crystal, space group, system, theory, volume [Å³ per atom]
Cd3HgTe4, R3m, -, DFT-r2SCAN, 35.3
ZnMgTe₂, P-4m2, -2.25% biaxial strain in the (001) plane, r2SCAN+D4, 30.1